Computed values

GGA-PBEsol predicts that (La, P) co-doped rutile TiO2 with 1 La and 1 P on Ti sites in 8 formula units (lowest-energy arrangement identified, unstressed, P1, a ≤ b in the ideal rutile setting, single-domain constant-strain response at 0 K) (remark: the same calculation in r2SCAN+rVV10 missed its lab check; the rutile cell is partly reconstructed; undoped rutile TiO2 comes out much too soft) has a lowest principal static permittivity of 14.7, a middle principal static permittivity of 26.7 and a highest principal static permittivity of 33.3.
ωB97M-V//PBE0-D3(BJ) gives the gas-phase reaction SiCl2(C2H4) → SiCl2 + C2H4 (remark: not checked against measurements) a bond dissociation enthalpy at 298 K of 91.9 kJ/mol, a Gibbs energy of reaction at 298 K and 1 bar of 42 kJ/mol, a Gibbs energy of reaction at 500 K and 1 bar of 8 kJ/mol and a Gibbs energy of reaction at 700 K and 1 bar of -25 kJ/mol.
ωB97M-V/SMD//B3LYP-D4 predicts that the aqueous cleavage of the Ti-N bond of Ti(OH)3-NHTi(OH)3 (a cluster model of the oxidised surface of a nitride of Ti) by acetic acid (3 additional explicit water molecules, 1 M etchant, pathway in which the metal first binds the incoming group) (remark: this method missed its lab check; includes the metal's uptake of water; the metal may hold too few waters; forms with a further bridge, which can be much lower, were left out) has an electronic energy of the reactant complex relative to the separated reactants of -92.6 kJ/mol, an electronic energy of the first transition state relative to the separated reactants (Ti-O forms) of -60.8 kJ/mol, an electronic energy of the intermediate relative to the separated reactants (with the bond whole and a new group other than water on the metal) of -100.9 kJ/mol, an electronic energy of the second transition state relative to the separated reactants (Ti-N breaks) of -62.9 kJ/mol and an electronic energy of the product complex relative to the separated reactants of -145.8 kJ/mol.
rev-vdW-DF2//r2SCAN+rVV10 gives the removal of one surface atom as NiCl2(g) on initially bare NiSi(010) surface (Pnma, shortest axis b) at an adsorbed Cl coverage of 14.2 nm⁻² (cell area 1.13 nm²) (remark: not checked against measurements; a rebuilt layer, which a real surface needn't reach; an upper bound; the starting surface has a lower form) a removal energy (at the easiest site found, with any ligands taken from the surface) of 3.28 eV.
r2SCAN+rVV10 gives the etch step (*O)3SiF + PF5(g) → (*O)2SiF2 + *OPF4 (PF5 breaking the Si-O back bond) on a-SiO2 with 4.1 surface OH sites per nm² (reacting Si: initial d(Si-F) = 1.56 Å, d(Si-O) = 1.61, 1.62, 1.63 Å, 1.61 Å bond broken, 1.45 nm² supercell) (remark: one patch of a glass that a learned potential made; one site of one small amorphous model; the surface is metastable, as it has a lower form) a length of the new Si-F bond in the product of 1.56 Å and a length of the new O-P bond in the product of 1.56 Å.
harmonic transition-state theory on optB88-vdW//rev-vdW-DF2 gives loss of one I atom from adsorbed SiI4 to the surface, forming SiI3* and I*, on Si-terminated TaSi2(10-12) (remark: the same calculation in rev-vdW-DF2 missed its lab check on barriers; the surface itself rearranges; it probably has a faster way to split) a log10 of the backward rate constant in s⁻¹ (300 °C, per site at unit coverages) of -1.9.
r2SCAN on HSE06 geometries gives an oxygen vacancy defect neighboring a titanium-for-hafnium substitution in monoclinic HfO2 (P21/c) (charge -2, spin 1, on the O site with 4 Hf at a mean 2.20 Å, about C1 symmetry, nucleus: Hf with 7 O at 2.07 to 2.26 Å, 3.39 Å from the atom with the most spin) a net spin on the atom (in its Voronoi cell) of 0.017 electrons.
r²SCAN predicts that a zinc vacancy defect neighboring an oxygen vacancy defect in monoclinic InGaZnO4 (P2/m) (ordered cation arrangement, most stable geometry at each charge q) (remark: not checked against measurements) has a relaxation volume (charge +2, Fermi level at the valence band top) of 2.9 Å³, a relaxation volume (charge +2, Fermi level at the conduction band bottom) of 9.3 Å³, a slope of the formation energy with tensile biaxial strain in the (001) plane (charge +2, Fermi level at the valence band top) of -29 meV/% and a slope of the formation energy with tensile strain under uniaxial stress along [100] (charge +2, Fermi level at the valence band top) of -75 meV/%.
GGA-PBEsol gives v_{Co}-mediated Mo_{Co} diffusion in CaF2-type CoSi2 (path: the lowest for long-range travel) (remark: not checked against measurements) a lowest principal value of the saddle's elastic dipole less the ground state's orientation average (positive if it expands the crystal) of -1.5 eV, a middle principal value of the saddle's elastic dipole less the ground state's orientation average (positive if it expands the crystal) of 7.1 eV and a highest principal value of the saddle's elastic dipole less the ground state's orientation average (positive if it expands the crystal) of 12.6 eV.
r2SCAN on PBEsol geometries predicts that substitutional Si (W site) at the mixed-character 1/2⟨111⟩ dislocation with 71° between line and Burgers vector in cubic W (Im-3m) (b = 1/2⟨111⟩, line direction ⟨111⟩, slip plane (110), defect spacing of 8.2 Å along the line) (remark: this method missed its lab check) has a binding energy to the dislocation (positive if they attract) of 1.49 eV.
B2GP-PLYP-D3(BJ)//ωB97X-D3(BJ) gives the reaction Bi(SH)3(g) + e⁻ → Bi(SH)2(g) + SH⁻(g) (remark: not checked against measurements) a thermochemical threshold energy at 0 K of 0.13 eV.
HSE06 on r2SCAN geometries predicts that an In atom (neighbours O at 2.14, 2.15, 2.15, 2.15, 2.19 and 2.23 Å; nearest metal Zn at 2.88 Å; 4.49 Å from the defect) at interstitial H (charge 0; as H on metal; nearest metals Zn at 1.7 Å, In at 2.1 Å, Zn at 3.0 Å, Zn at 3.3 Å and In at 3.4 Å) in amorphous oxide of In and Zn in the atomic ratio 2:1 (remark: a learned potential made the glass; the structure isn't a minimum in HSE06; this method's Ga and In couplings were 30 to 70% too small in two measured radicals; the isotropic part lacks core polarization; this form is never the stable one in HSE06) has an isotropic ¹¹⁵In hyperfine coupling of -28.2 MHz, a principal ¹¹⁵In hyperfine value (smallest in size) of -25.7 MHz, a principal ¹¹⁵In hyperfine value (middle in size) of -29.3 MHz and a principal ¹¹⁵In hyperfine value (largest in size) of -29.6 MHz.